{"compound": "BeZnTe2", "space_group": "P-4m2", "system": "+1.5% biaxial strain in the (001) plane", "method": "DFT (PBEsol)", "static dielectric constant": 10}